We ran r2SCAN+SOC on a neutral bismuth vacancy (VBi) (12-fold site) in MgBi2 (C2/m) (36-atom cell) (remark: doubtful: the cells may differ in a second way, such as a distortion that only some of them made, so their differences needn't come from the stated change) and found that its density of states within about 0.4 eV of the Fermi energy is 0.386 states/eV per atom.
When a zinc substitutional on iron (ZnFe) in CrFePt6 (P4/mmm) (1 in 4) is calculated with r2SCAN, the density of states within about 0.4 eV of the Fermi energy is 0.921 states/eV per atom, the spin polarisation near the Fermi level is 32.31 %, the total spin magnetic moment of the cell is 27.15 μ_B and the maximum site-projected spin moment is 3.539 μ_B.